{"compound": "WMo3S8", "space_group": "P-6m2", "method": "HSE06+D3(BJ)", "computed band gap Eg [eV]": 1.21}
{"compound": "Fe2Ni3Au", "space_group": "P4/mmm", "system": "at the lattice parameters of Fe2Ni3Cu", "method": "PBEsol+DMFT", "largest screened d-shell local moment in the paramagnetic phase [μ_B]": 1.940, "maximum instantaneous local moment of a d shell [μ_B]": 2.417}